DFT results

Calculations on a monolayer of SnS-type SnGeS2 whose upper sublayer holds Ge and S and whose lower sublayer holds Sn and S (paraelectric phase, on the ferroelectric lattice) with PBEsol (remark: not checked against measurements) yield a relative energy (polar phase set to zero) of 99.07 meV per 4-atom cell.
With PBEsol, we obtain for ML SnS (SnS structure) (at -2% strain along the zigzag axis with the other axis held, in a form that is relaxed from a start with the two planes slid opposite ways, and the metals close together between the chalcogens, on the polar form's lattice) (remark: not checked against measurements) a relative energy (polar phase set to zero) of 421.84 meV per 4-atom cell.
Calculations on 1L SnSiSSe (SnS-type, top Si/S, bottom Sn/Se) (second-lowest form kept from a search in a 2×2 cell, on the polar form's lattice, space group P1) with r2SCAN+rVV10 (remark: not checked against measurements; the gap closes away from the polar form, so it's sensitive to the k-mesh; only roughly relaxed, and may have returned to the polar or another known form) yield a relative energy (polar phase set to zero) of -89.00 meV per 4-atom cell.
With LDA, we obtain for an SnS-type monolayer of Sn2STe (Sn and S above, Sn and Te below) (in a form with the polar displacement along the diagonal, on its own relaxed lattice) (remark: not checked against measurements; the gap closes away from the polar form, so it's sensitive to the k-mesh) a relative energy (polar phase set to zero) of 18.67 meV per 4-atom cell.
Calculations on 2D PbSe (monolayer, SnS prototype) (without the polar distortion, at its own equilibrium lattice) with r2SCAN+rVV10 (remark: not checked against measurements; it has no polar well) yield a relative energy (polar phase set to zero) of 0.00 meV per 4-atom cell.
With LDA, we obtain for 2D PbTe (monolayer, SnS prototype) (paraelectric phase, on the ferroelectric lattice) (remark: not checked against measurements; it has no polar well) a relative energy (polar phase set to zero) of 0.00 meV per 4-atom cell.
Calculations on 2D GeSe (monolayer, SnS prototype) (at +1% biaxial strain, in a form that is relaxed from a start with the two planes slid opposite ways, and the metals close together between the chalcogens, on the polar form's lattice) with r2SCAN (remark: not checked against measurements) yield a relative energy (polar phase set to zero) of -31.03 meV per 4-atom cell.